| Compound | Space group | Theory | Density ρ [g/cm^3] | Formation energy with respect to competing phases [meV per atom] | Fermi-level density of states [per eV per atom] |
|---|---|---|---|---|---|
| intermetallic PtCd | P4/mmm, tetragonal | r2SCAN meta-GGA | 14.98 | -59 | 0.25 |